formula & space group & theory & remark & calculated band gap [eV] & experimental value \\
\hline
MoTi$_{2}$Si$_{6}$ & C222, no. 21 & r²SCAN & - & 0.0 & - \\
CuTmS$_{2}$ & Pnma, no. 62 & HSE06 & 4f levels left out & 2.7 & - \\
LaRb$_{3}$Sb$_{2}$O$_{6}$ & P$\bar{3}$m1, no. 164 & HSE06 & - & 4.0 & - \\
InSiTe$_{3}$ & P$\bar{3}$1m, no. 162 & HSE06 & - & 0.9 & - \\
BiLaCaSrO$_{6}$ & Pc, no. 7 & an optimally tuned hybrid with spin-orbit coupling & - & 4.5 & - \\
CsBF$_{4}$ (cesium fluoborate) & Pnma, no. 62 & HSE06 & - & 10.2 & - \\
LiNO2·H2O & P21/c & HSE06 & - & 4.8 & - \\
LiNdTiO4 & P4/nmm & DD-r²SCANH & 4f levels left out & 4.9 & - \\
SiTeS & P2$_{1}$/c, no. 14 & HSE06 & - & 2.7 & - \\
La$_{2}$Ti$_{2}$O$_{7}$ (lanthanum dititanate) & P2$_{1}$, no. 4 & HSE06 & - & 4.5 & band gap 3.8 eV (monoclinic perovskite) \\
Sc3BeSi3 & Imm2 & r²SCAN & - & 0.0 & - \\
LiAsO3 & R3c & HSE06 & - & 3.5 & - \\
Mg3Cd2Te5 & R3m & r²SCAN+rVV10 & - & 1.9 & - \\
InNaTe$_{2}$ & I$\bar{4}$2d, no. 122 & HSE06 & - & 2.1 & - \\
half-Heusler lanthanum platinum bismuthide & - & r²SCAN & - & 0.0 & - \\
1T-zirconium(IV) selenide & P$\bar{3}$m1, no. 164 & r²SCAN+D4 & - & 0.7 & band gap 1.2 eV \\